{"compound": "Li3B2C6", "space_group": "Fmm2", "method": "r2SCAN meta-GGA", "bulk resistivity at room temperature [uOhm cm]": 8.1}
{"compound": "PdAu3Be4", "space_group": "Im-3m", "method": "anisotropic Eliashberg theory in r2SCAN", "superconducting transition temperature from anisotropic Eliashberg theory with the r2SCAN functional [K]": 2.9}
{"compound": "Zr3ON3", "space_group": "I-43m", "method": "r2SCAN meta-GGA", "bulk modulus B [GPa]": 147}
{"compound": "CaHf(BO3)2", "space_group": "R-3", "method": "r2SCAN meta-GGA", "volume per atom [Å³ per atom]": 11.2}
{"compound": "rhombohedral GeSe", "space_group": "R3m", "system": "temperature: 600, bands: hse06, carriers: holes, doping: 19", "method": "strained cells' stresses (r2SCAN+rVV10)", "longitudinal (P-wave) modulus fed into AMSET [GPa]": 76}
{"compound": "Sr3CuVN3", "space_group": "P-3", "method": "HSE06 hybrid DFT", "density [g/cm³]": 4.19, "energy relative to the most stable decomposition products [meV atom⁻¹]": 149}
{"compound": "ZnInSbTe", "space_group": "Pca21", "method": "HSE06 hybrid DFT", "calculated VBM–CBM gap [eV]": 1.14}
{"compound": "ScTi4Ni4CuSn5", "space_group": "R3m", "system": "temperature: 300, mass of: Sn, mass: 72.6", "method": "Boltzmann equation in r2SCAN, with Sn's mass set to 72.6", "relative coherence contribution to the lattice thermal conductivity at room temperature (BTE, r2SCAN, one element's mass changed) [%]": 2.54, "relative weight of four-phonon processes in the scattering of heat-conducting phonons at room temperature after changing the mass of one atomic species (r2SCAN Boltzmann transport) [%]": 3.7, "phonon MFP at 50% κ_L accumulation at room temperature from the r2SCAN BTE with the atomic mass of one element modified [nm]": 53.1, "BTE-calculated LTC along the a axis at room temperature using r2SCAN with one element assigned a different mass [W/m-K]": 12.91, "κ_L along b at room temperature (r2SCAN, phonon BTE, modified mass for one element) [W/m-K]": 12.91, "phonon thermal conductivity in the c direction at room temperature from the BTE with r2SCAN force constants and one element assigned a different mass [W/m-K]": 10.76}
{"compound": "PdCu5Zn6", "space_group": "P-3m1", "method": "r2SCAN meta-GGA", "ρ(300 K) for 8 nm × 8 nm wire from r2SCAN [uOhm cm]": 12.8}
{"compound": "BeCN2", "space_group": "Cmc21", "method": "r2SCAN meta-GGA", "net magnetic moment μ [μB per atom]": 0.00}
{"compound": "ScTa3O6", "space_group": "P63/mcm", "method": "HSE06 hybrid DFT", "300 K lattice thermal conductivity (LTC) along a from the Peierls–Boltzmann equation using HSE06 [W/m-K]": 50.96, "phononic thermal conductivity κ_ph parallel to the crystallographic b axis at room temperature from the BTE at the HSE06 level [W/m-K]": 50.96, "lattice thermal conductivity along the c axis at room temperature (BTE, HSE06) [W/m-K]": 9.92, "Λ at κ_cum/κ_L = 0.5 (HSE06 phonon BTE, 300 K) [nm]": 91.2, "mean lattice contribution to the thermal conductivity at room temperature with all elements monoisotopic (Boltzmann equation, HSE06) [W/m-K]": 37.31, "4ph share of the total scattering rate of heat-carrying phonons at room temperature (HSE06 phonon BTE) [%]": 2.9}
{"compound": "Al10Si21As9", "space_group": "P-4m2", "method": "r2SCAN meta-GGA", "volume per atom [Å³ per atom]": 21.5}
{"compound": "ZnMoO4", "space_group": "I-4", "method": "r2SCAN meta-GGA", "enthalpy of formation [eV atom⁻¹]": -1.94, "experiment": "ZnMoO4 (P-1): formation enthalpy = -1139.7 kJ/mol"}
{"compound": "Cs2Te3", "space_group": "Pnma", "method": "HSE06 hybrid DFT", "calculated VBM–CBM gap [eV]": 1.41}
{"compound": "Ta3WS8", "space_group": "Imm2", "method": "vdW-DF-cx", "density [g/cm³]": 7.39, "energy relative to the most stable decomposition products [meV atom⁻¹]": 8, "DOS(E_F) [per eV per atom]": 0.57}
{"compound": "ReB3", "space_group": "P63/mmc", "method": "r2SCAN meta-GGA", "density [g/cm³]": 10.99, "energy relative to the most stable decomposition products [meV atom⁻¹]": 331, "energy of cohesion [eV atom⁻¹]": 6.48, "DOS(E_F) [per eV per atom]": 0.15}
{"compound": "AuSbTe", "space_group": "P-1", "method": "Boltzmann equation in r2SCAN+rVV10", "remark": "without scattering by electrons; metallic, and in good metals electrons carry most of the heat; the lattice part leaves out scattering by electrons, so may be too high", "lattice thermal conductivity anisotropy ratio κ_max/κ_min at room temperature (BTE, r2SCAN)": 3.87, "smallest principal value of the lattice thermal conductivity tensor at room temperature from the Boltzmann transport equation with r²SCAN [W/m-K]": 1.26, "isotropic average of the lattice thermal conductivity tensor at room temperature (Boltzmann transport, r2SCAN meta-GGA) [W/m-K]": 2.98}
{"compound": "Er15Ga2Si14", "space_group": "Imm2", "method": "r2SCAN+rVV10", "enthalpy of formation [eV atom⁻¹]": -0.90}
{"compound": "YTaRu4SnGe", "space_group": "P4/mmm", "method": "r2SCAN meta-GGA", "modulus of rigidity (G) [GPa]": 106, "E [GPa]": 271}
{"compound": "TaCoSi", "space_group": "Pnma", "method": "r2SCAN meta-GGA", "bulk modulus B [GPa]": 253}
{"compound": "Pt2IrTeSe5", "space_group": "Pm", "system": "temperature: 300", "method": "Boltzmann equation in the hybrid HSE06", "average lattice thermal conductivity at room temperature from the Boltzmann transport equation (HSE06) [W/m-K]": 22.75, "LTC in the most thermally resistive direction at room temperature from the phonon Boltzmann equation at the HSE06 level [W/m-K]": 3.81, "anisotropy factor κ_lat(max)/κ_lat(min) at room temperature from the BTE with the HSE06 hybrid functional": 12.10, "average phonon linewidth-to-frequency ratio at room temperature from the Boltzmann transport equation with HSE06 [%]": 0.27, "ratio of coherences' conductivity κ_C to total lattice thermal conductivity at room temperature (Boltzmann equation, HSE06) [%]": 0.35}
{"compound": "Pt5SiSb", "space_group": "P4/mmm", "system": "(102)-oriented surface", "method": "r2SCAN meta-GGA", "work function φ [eV]": 4.95}
{"compound": "CaPd3Se4", "space_group": "Pm-3n", "method": "r2SCAN meta-GGA", "net magnetic moment μ [μB per atom]": 0.00}
{"compound": "HfTiN", "space_group": "Cmmm", "system": "(010)-oriented surface", "method": "r2SCAN meta-GGA", "specific surface energy [J m⁻²]": 2.53}
{"compound": "Cu6Zn6Al", "space_group": "I4/mmm", "method": "r2SCAN meta-GGA", "root-mean-square band velocity at E_F [10⁵ m/s]": 12.50}
{"compound": "MgZr(BO3)2", "space_group": "R-3", "system": "temperature: 300", "method": "Boltzmann equation in r2SCAN", "isotropic average of the lattice thermal conductivity tensor at room temperature (Boltzmann transport, r2SCAN meta-GGA) [W/m-K]": 9.26, "smallest principal value of the lattice thermal conductivity tensor at room temperature from the Boltzmann transport equation with r²SCAN [W/m-K]": 7.89, "lattice thermal conductivity anisotropy ratio κ_max/κ_min at room temperature (BTE, r2SCAN)": 1.26, "average relative linewidth ⟨Γ/ω⟩ at room temperature from the r2SCAN phonon Boltzmann equation [%]": 1.23, "fractional contribution of intermode tunnelling to κ_ph at room temperature from the phonon Boltzmann equation in r2SCAN [%]": 3.11}
{"compound": "irarsite (IrAsS)", "space_group": "P213", "system": "(302) surface", "method": "r2SCAN meta-GGA", "specific surface energy [J m⁻²]": 1.89}
{"compound": "CaCeN2", "space_group": "R-3m", "method": "r2SCAN meta-GGA", "volume per atom [Å³ per atom]": 15.7}
{"compound": "Hf3TiAl3", "space_group": "P6mm", "method": "r2SCAN meta-GGA", "net magnetic moment μ [μB per atom]": 0.00}
{"compound": "Zr3Ni2AlN", "space_group": "Fd-3m", "method": "r2SCAN meta-GGA", "enthalpy of formation [eV atom⁻¹]": -0.98}
{"compound": "BeZn2GeP2Se2", "space_group": "P-4m2", "method": "r2SCAN meta-GGA", "density [g/cm³]": 4.51, "energy relative to the most stable decomposition products [meV atom⁻¹]": 33, "energy of cohesion [eV atom⁻¹]": 3.37}
{"compound": "Ta2WB2", "space_group": "P4/mbm", "system": "(111)-oriented surface", "method": "r2SCAN meta-GGA", "work function φ [eV]": 4.64}